formula	symmetry	system	method	remark	highest phonon wavenumber at q = 0 (without LO–TO splitting) [cm-1]
monoclinic GaN4Sc2Y	C2/m	cell parameters taken from Sc2InGaN4	DFT (PBEsol)	without LO-TO splitting	670
L10 AuCu	P4/mmm	-	PET-OMAD-S (machine-learned potential)	without LO-TO splitting	198
D022 vanadium trialuminide	I4/mmm	+2.25% shear, axes [100] and [001]	r2SCAN meta-GGA	without LO-TO splitting	401
tetragonal As2Ge2NbZr	P4mm	cell parameters taken from HfZrGe2As2	r2SCAN meta-GGA	without LO-TO splitting	239
triclinic AlSe3TeTlZn	P1	-	r2SCAN meta-GGA	without LO-TO splitting	349
monoclinic BaCaCs2Se4Zn	Cm	+3% biaxial strain parallel to (010)	DFT (PBEsol)	without LO-TO splitting	252
tetragonal Ir3NiSi2	P-4m2	-	DFT (PBEsol)	without LO-TO splitting	415
trigonal GeSn	P-3m1	at 4 GPa	MACE-MPA-0 (machine-learned potential)	without LO-TO splitting	244
rhombohedral AlB4N5	R3m	-	PET-OMAD-S (machine-learned potential)	without LO-TO splitting	1248
cubic cesium platinide	Fm-3m	-	DFT (PBEsol)	without LO-TO splitting	64
W3N2	R-3m	-	r2SCAN meta-GGA	without LO-TO splitting	579
trigonal CsI3K2	P-3m1	-	PBEsol0	without LO-TO splitting	125